DFT results

We ran r²SCAN on triclinic Mo4SrO8 in P-1, No. 2 and found that its shear modulus G is 61 GPa and its tensile modulus is 154 GPa.
When tetragonal Ta2ZnO6 in P42/mnm, No. 136 (temperature: 300, mass of: Ta, mass: 121.8) is calculated with Boltzmann equation in PET-MAD, on a structure that the potential relaxed and DFT didn't, with Ta's mass set to 121.8, the average κL at 300 K (MLIP, BTE, one element's mass modified) is 3.79 W m-1 K-1, the κL along the highest-κL direction with one element's mass modified (BTE, MLIP, 300 K) is 4.10 W m-1 K-1, the lattice thermal conductivity along the least conductive direction at 300 K (BTE, machine-learned potential, atomic mass of one element changed) is 3.18 W m-1 K-1, the κ_lat anisotropy (max/min) at 300 K from the phonon BTE using an ML potential, with mass substitution on one element is 1.29, the MLIP-BTE mean phonon thermal conductivity κph at 300 K with no isotopic disorder and the atomic mass of one element replaced is 3.80 W m-1 K-1 and the phonon ⟨Γ/ω⟩ at 300 K (MLIP, BTE, modified mass for one element) is 5.90 %.
When BaLaO2 in I41/amd is calculated with r²SCAN, from the optical spectrum, the Drude plasma frequency is 4.70 eV.
When cubic Ir6NbLi in Fm-3m, No. 225 is calculated with r²SCAN, the absorption length at 30.4 nm (TDDFT) is 10.7 nm, the absorption length at 58.4 nm (TDDFT) is 4.3 nm, the TD-DFT reflectivity R at λ = 30.4 nm is 2.81 % and the TD-DFT reflectivity R at λ = 58.4 nm is 29.6 %.
When rhombohedral FeScB2O6 in R-3, No. 148 is calculated with r²SCAN+U, the mass density is 3.81 g/cm^3 and the E_compound − E_competing phases is 6 meV per atom.
We ran DD-RSH-CAM on orthorhombic ordered Sc0.5Al0.5N in Pna21, No. 33 and found that its theoretical bandgap difference (lowest direct − fundamental, DD-RSH-CAM) is 0.02 eV.
When RaPo in P63/mmc is calculated with r²SCAN, the shear modulus G is 14 GPa and the tensile modulus is 35 GPa.
We ran DD-r²SCANH with spin-orbit coupling on K2AgInP2 in Ibam and found that its offset of the lowest direct gap above the band gap computed with DD-r²SCANH is 0.00 eV.
We ran r²SCAN+rVV10 on Cs(OF2)(PF6) in P-1 and found that its formation enthalpy is -2.24 eV atom⁻¹.
When monoclinic GaZnGeN3 in P21, No. 4 (temperature: 300) is calculated with Boltzmann equation in the hybrid HSE06, the average lattice thermal conductivity at 300 K from the Boltzmann transport equation (HSE06) is 80.57 W m-1 K-1, the HSE06 Boltzmann-transport lattice thermal conductivity κl along the poorest-conducting direction at 300 K is 74.90 W m-1 K-1, the κL anisotropy (max/min) at 300 K from the HSE06 phonon BTE is 1.15, the mean frequency-normalised phonon linewidth at 300 K from HSE06 Boltzmann transport is 0.46 % and the HSE06 BTE fraction of phonon thermal conductivity arising from intermode tunneling at 300 K is 0.44 %.
When Ag4PbNiO6 in P312 is calculated with r²SCAN+U, the theoretical electronic band gap is 0.00 eV.
When the (100) surface plane of cubic PbSr3Te4 in Pm-3m, No. 221 is calculated with r²SCAN+rVV10, the surface energy per unit area is 0.40 J/m2.
When BaPbTi2O6 in R3m is calculated with MPB, on r²SCAN with the gap of HSE06, the smallest centre-to-centre separation of a waveguide pair at λ = 532 nm is 633 nm.
When triclinic Si3F10 in P1, No. 1 is calculated with r²SCAN with independent particles and HSE06's gap, where absorption reaches 1 per μm, the absorption onset (α = 1 μm⁻¹) is 3.13 eV.
When orthorhombic SnZnF4 in Pnna, No. 52 is calculated with r²SCAN, the formation enthalpy is -2.47 eV atom⁻¹.
We ran r²SCAN on hexagonal ScHTe in P-6m2, No. 187 and found that its shear modulus G is 57 GPa and its tensile modulus is 138 GPa.